DFT results

At the r2SCAN on HSE06 geometries level, Rh on Si's site in 3C-SiC [F-43m] (3C polytype, charge 0, spin 1/2, about C3v symmetry, nucleus: Si with 4 C at 1.86 to 1.89 Å, 3.12 Å from the atom with the most spin, mean of 3 alike) (remark: the isotropic part lacks core polarization) shows an isotropic ²⁹Si hyperfine coupling a of -9.98 MHz and an axial ²⁹Si hyperfine coupling b (A∥ = a + 2b) of -1.09 MHz.